r²SCAN run on PtB (R-3m), dilute Re solute finished: heat of solution of Re on Pt's site = 0.74 eV, heat of solution of Re on Pt's site at saturation = 2.12 eV, change of volume by one atom of Re on Pt's site = -1.1 Å³, binding energy of Re on Pt's site with a vacancy = 0.07 eV